DFT results

| compound | space group | system | functional | remark | result |
|---|---|---|---|---|---|
| LiSrBi | P4/nmm | - | PBEsol | - | K0 32 GPa |
| BaAu3Ga2 | P6/mmm | - | r2SCAN+D4 | doubtful | electronic density of states near the Fermi level (within about 0.4 eV) 0.501 states/eV per atom |
| BaSrCrNbO6 | F-43m | - | rSCAN | not the ground state; doubtful: the cell and its end members may not have kept one structure | excess enthalpy over a mechanical mixture of Fm-3m Ba2CrNbO6 and Fm-3m Sr2CrNbO6 6.422 meV per atom |
| InAl3P2Sb2(11-20) surface | P3m1 | 6.3 Å thick film | HSE06 | - | surface energy σ 0.60 J/m2 |
| CoNi3Cu2(100) surface | Pmn21 | 6.2 Å thick film | HSE06 | doubtful: it includes the strain energy of another functional's geometry | surface energy σ 1.68 J/m2 |
| Ba2GeO2Te2 | P21/m | neutral Ge-site vacancy, 28-atom supercell, referenced to the pure elements | r2SCAN | - | formation energy 4.71 eV |
| Fe5Al2 | R-3m | neutral Fe vacancy (site 2 of 3), 28-atom cell | PBEsol | - | electronic density of states near the Fermi level (within about 0.4 eV) 0.808 states/eV per atom; spin polarization ratio near the Fermi energy -23.29 %; total magnetic moment per cell 38.43 μB; largest single-site spin moment (m_max) 2.419 μB |
| AlB2-type titanium diboride | P6/mmm | Cr substituting for Ti, 25% Cr-doped | r2SCAN | - | electronic density of states near the Fermi level (within about 0.4 eV) 0.209 states/eV per atom; spin polarization ratio near the Fermi energy 27.77 %; total magnetic moment per cell 1.903 μB; largest single-site spin moment (m_max) 2.049 μB |
| ScRuNiZn | F-43m | - | SevenNet-0 (machine-learned potential) | - | K0 128 GPa |
| Y6PtZn5(010) surface | Cmmm | 14.9 Å thick film | HSE12s | doubtful: it includes the strain energy of another functional's geometry | surface energy σ 1.15 J/m2 |
| Fe5Sn | P-3m1 | - | HSE06 | - | net magnetization 2.35 Bohr magnetons per atom |
| ordered GeS0.5Se0.5 | P3m1 | neutral antisite S on the Se sublattice (site 1 of 3), 48-atom supercell, referenced to the pure elements | LDA | doubtful: it includes the strain energy of another functional's geometry | formation energy -0.18 eV |
| LiSnAs | R-3m | - | PBEsol | - | elastic stiffness constant C33 61.85 GPa; elastic stiffness constant C44 36.43 GPa; Voigt-Reuss-Hill Poisson ratio ν_VRH 0.234 |
| In8N4P2SbAs | P1 | - | LDA | - | calculated Eg 0.00 eV |
| Ga3AlP3As | Pmm2 | neutral Ga-site vacancy (site 3 of 3), 32-atom supercell, referenced to the pure elements | PBEsol | doubtful | formation energy 3.89 eV |
| RhPt2Cu4Ni | I4/mmm | - | HISS | doubtful: it includes the strain energy of another functional's geometry | excess enthalpy over a mechanical mixture of I4/mmm RhPt2Cu5 and I4/mmm RhPt2Ni5 132.8 meV per atom |